Computed values

Compound; Space group; System; Functional; Result; measured
gallium yttrium nitride (GaY3N4); C2/m; -; r2SCAN; "mass density 6.021 g cm⁻³; mean nearest-neighbor separation 2.311 Å; unit-cell parameter a 11.07 Å; unit-cell edge length b 3.342 Å; cell parameter along the c axis 5.908 Å; interaxial angle β in the conventional cell 97.89 degrees"; -
C18H12N2S2; P-1; -; rVV10; "mass density 1.503 g cm⁻³; mean nearest-neighbor separation 1.191 Å; unit-cell parameter a 3.792 Å; unit-cell edge length b 7.495 Å; cell parameter along the c axis 12.79 Å; average distance from the S site to the atoms in its nearest-neighbour shell 1.681 Å"; -
LuPdSn2; P4/nmm; -; PBEsol; "mass density 10.01 g cm⁻³; mean nearest-neighbor separation 2.893 Å; unit-cell parameter a 4.361 Å; cell parameter along the c axis 9.047 Å; average distance from the Lu site to its 12 nearest neighbors 3.134 Å"; -
Ti2MnIr2PdIn2; P-4m2; -; r2SCAN; "mass density 11.66 g cm⁻³; mean nearest-neighbor separation 2.690 Å; unit-cell parameter a 4.382 Å; cell parameter along the c axis 6.460 Å; average distance from the In site to its 14 nearest neighbors 2.902 Å"; -
sodium copper tin chloride (Na2CuSnCl6); R3; -; PBEsol; "mass density 3.127 g cm⁻³; mean nearest-neighbor separation 2.536 Å; unit-cell parameter a 6.746 Å; cell parameter along the c axis 17.82 Å; average distance from the Cu site to its 6 nearest neighbors 2.450 Å"; -
AuGaP2Se6; P-31c; -; HSE06+D3; "mass density 5.604 g cm⁻³; mean nearest-neighbor separation 2.299 Å; unit-cell parameter a 6.353 Å; cell parameter along the c axis 13.60 Å; average distance from the Au site to its 6 nearest neighbors 2.850 Å"; -
SrPb2As2; P-3m1; -; r2SCAN; "mass density 6.937 g cm⁻³; mean nearest-neighbor separation 3.004 Å; unit-cell parameter a 5.138 Å; cell parameter along the c axis 6.825 Å; average distance from the Pb site to its 4 nearest neighbors 3.014 Å"; -
intermetallic Re7Fe; Fm-3m; -; PBEsol; "mass density 19.98 g cm⁻³; mean nearest-neighbor separation 2.713 Å; unit-cell parameter a 7.674 Å; average distance from the Re site to its 12 nearest neighbors 2.713 Å"; -
Pd2Ni3In2; C2/m; -; PBEsol; "mass density 10.38 g cm⁻³; mean nearest-neighbor separation 2.662 Å; unit-cell parameter a 8.566 Å; unit-cell edge length b 3.802 Å; cell parameter along the c axis 6.135 Å; interaxial angle β in the conventional cell 97.79 degrees"; -
Sc3InB2N6; Amm2; -; r2SCAN; "mass density 4.510 g cm⁻³; mean nearest-neighbor separation 1.704 Å; unit-cell parameter a 4.613 Å; unit-cell edge length b 5.037 Å; cell parameter along the c axis 11.26 Å; average distance from the B site to its 6 nearest neighbors 2.101 Å"; -
Ta3HgN; Cmcm; -; r2SCAN; "mass density 16.16 g cm⁻³; mean nearest-neighbor separation 2.281 Å; unit-cell parameter a 3.034 Å; unit-cell edge length b 11.19 Å; cell parameter along the c axis 9.167 Å; average distance from the Hg site to its 8 nearest neighbors 2.925 Å"; -
Zr6GeSb2; P-6; -; r2SCAN; "mass density 7.226 g cm⁻³; mean nearest-neighbor separation 2.862 Å"; -
MgGaAlSe2TeS; P1; 67% unlike-species pairs, P1 ordering; HSE06; "mass density 3.928 g cm⁻³; mean nearest-neighbor separation 2.394 Å; unit-cell parameter a 6.749 Å; unit-cell edge length b 8.316 Å; cell parameter along the c axis 10.73 Å"; -
zirconium platinum germanide (ZrPtGe2); P4/nmm; -; r2SCAN; "mass density 10.31 g cm⁻³; mean nearest-neighbor separation 2.699 Å; unit-cell parameter a 3.887 Å; cell parameter along the c axis 9.199 Å; average distance from the Pt site to its 4 nearest neighbors 2.606 Å"; -
nickel vanadium silicide (Ni4VSi3); Cmm2; -; PBEsol; "mass density 6.833 g cm⁻³; mean nearest-neighbor separation 2.373 Å; unit-cell parameter a 5.036 Å; unit-cell edge length b 7.309 Å; cell parameter along the c axis 4.886 Å; average distance from the V site to its 10 nearest neighbors 2.531 Å"; -
In3Al3As5Sb; P3m1; -; r2SCAN; "mass density 4.794 g cm⁻³; mean nearest-neighbor separation 2.547 Å; unit-cell parameter a 4.212 Å; cell parameter along the c axis 20.79 Å; average distance from the As site to its 4 nearest neighbors 2.567 Å"; -
Ta3W6Mo2; C2/m; -; r2SCAN; "mass density 17.00 g cm⁻³; mean nearest-neighbor separation 2.750 Å; unit-cell parameter a 28.72 Å; unit-cell edge length b 4.506 Å; cell parameter along the c axis 2.780 Å; interaxial angle β in the conventional cell 93.67 degrees"; -
BeMg3Se2Te2; Pmm2; -; PBEsol; "mass density 3.832 g cm⁻³; mean nearest-neighbor separation 2.549 Å; unit-cell parameter a 4.158 Å; unit-cell edge length b 4.210 Å; cell parameter along the c axis 12.25 Å; average distance from the Mg site to its 4 nearest neighbors 2.659 Å"; -
sodium mercury gallium oxide (NaHg2GaO4); I-42m; -; PBEsol; "mass density 7.573 g cm⁻³; mean nearest-neighbor separation 2.018 Å; unit-cell parameter a 5.247 Å; average distance from the Hg site to its 4 nearest neighbors 2.252 Å"; -
A15 Nb3Si; -; uniaxial [001] strain of +1.6%; r2SCAN; "mass density 7.659 g cm⁻³; mean nearest-neighbor separation 2.600 Å; shortest bond length from Si to its first coordination sphere 2.846 Å; maximum first-shell Si–neighbour separation r_max 2.871 Å; average strain perpendicular to the loading direction -0.506 %"; unstrained Nb3Si (Ni3P type): density 7.3 g/cm³
intermetallic TiMnPd6; P4/mmm; -; PBEsol; "mass density 10.70 g cm⁻³; mean nearest-neighbor separation 2.719 Å; unit-cell parameter a 3.858 Å; cell parameter along the c axis 7.730 Å; average distance from the Ti site to its 12 nearest neighbors 2.720 Å"; -
TaRe3Se6Te2; P-6m2; -; rev-vdW-DF2; "mass density 9.133 g cm⁻³; mean nearest-neighbor separation 2.594 Å; unit-cell parameter a 3.471 Å; cell parameter along the c axis 25.59 Å; average distance from the Re site to its 6 nearest neighbors 2.535 Å"; -
elpasolite Cs2KGaF6; -; -; r2SCAN; "mass density 4.484 g cm⁻³; mean nearest-neighbor separation 2.235 Å; average distance from the Ga site to its 6 nearest neighbors 1.913 Å"; -
RbVOI4; C2/m; -; r2SCAN+D3(BJ); "mass density 4.794 g cm⁻³; mean nearest-neighbor separation 2.629 Å; unit-cell parameter a 15.12 Å; unit-cell edge length b 3.596 Å; cell parameter along the c axis 8.804 Å; interaxial angle β in the conventional cell 107.2 degrees"; -
intermetallic PtCo4In; P-6m2; -; PBEsol; "mass density 11.70 g cm⁻³; mean nearest-neighbor separation 2.401 Å; unit-cell parameter a 4.195 Å; cell parameter along the c axis 5.083 Å; average distance from the Co site to the atoms in its nearest-neighbour shell 2.667 Å"; -
SiH2Br2; C2/c; -; r2SCAN+D3(BJ); "mass density 2.832 g cm⁻³; mean nearest-neighbor separation 1.769 Å; unit-cell parameter a 13.36 Å; unit-cell edge length b 4.537 Å; cell parameter along the c axis 15.69 Å; interaxial angle β in the conventional cell 110.5 degrees"; -
niobium tin oxide (NbSnO4); Cmmm; -; r2SCAN; "mass density 6.307 g cm⁻³; mean nearest-neighbor separation 2.034 Å; unit-cell parameter a 6.778 Å; unit-cell edge length b 6.899 Å; cell parameter along the c axis 3.103 Å; average distance from the Sn site to its 6 nearest neighbors 2.074 Å"; -
intermetallic Ru2Co4Ni; R3m; -; PBEsol; "mass density 10.35 g cm⁻³; mean nearest-neighbor separation 2.466 Å; unit-cell parameter a 2.545 Å; cell parameter along the c axis 42.61 Å; average distance from the Ni site to its 12 nearest neighbors 2.531 Å"; -
MnNiGe; P63/mmc; -; PBEsol; "mass density 8.602 g cm⁻³; mean nearest-neighbor separation 2.404 Å; unit-cell parameter a 4.011 Å; cell parameter along the c axis 5.162 Å; average distance from the Ni site to its 11 nearest neighbors 2.547 Å"; a = 4.066, c = 5.392 Å (Ni2In type)
In3Ga4N3As4; R3m; -; r2SCAN; "mass density 5.814 g cm⁻³; mean nearest-neighbor separation 2.263 Å; unit-cell parameter a 3.797 Å; cell parameter along the c axis 66.24 Å; average distance from the N site to its 4 nearest neighbors 2.212 Å"; -
intermetallic W4AgRhAl6; P-3m1; -; r2SCAN; "mass density 10.54 g cm⁻³; mean nearest-neighbor separation 2.547 Å; unit-cell parameter a 5.099 Å; cell parameter along the c axis 7.757 Å; average distance from the Ag site to its 6 nearest neighbors 2.518 Å"; -
rubidium lithium cadmium fluoride (Rb2LiCdF6); Fm-3m; biaxially strained by +0.5% in the (001) plane; r2SCAN; "mass density 4.515 g cm⁻³; mean nearest-neighbor separation 2.242 Å; shortest bond length from Rb to its first coordination sphere 2.969 Å; maximum first-shell Rb–neighbour separation r_max 2.984 Å; perpendicular strain ε⊥ along the (001) normal -0.485 %"; -